Computed values

1. Zn4Hg2TeSSe4 (No. 5), +1.2% shear strain between [100] and [010]: HSE06 calculated electronic band gap 1.27 eV
2. hexagonal Mg3BN3, +1.6% biaxial strain in the (10-10) plane: HSEsol calculated electronic band gap 2.45 eV
3. CdRuMg2 (No. 44): HSE06 calculated electronic band gap 0.00 eV
4. Ga6Se5S (No. 156), at 3 GPa: evGW@r2SCAN calculated electronic band gap 1.92 eV
5. ordered Na0.5Li0.5CaAs0.5P0.5 (No. 25), 1 + 1 superlattice: HSE06 calculated electronic band gap 2.37 eV
6. CuPtCaSi2 (No. 119): optB88-vdW+SOC calculated electronic band gap 0.00 eV
7. SnAuCu (No. 139), +1.5% biaxial strain in the (001) plane, other dimensions held: HSE06 calculated electronic band gap 0.00 eV
8. Pd6MgSc (No. 123): LDA calculated electronic band gap 0.00 eV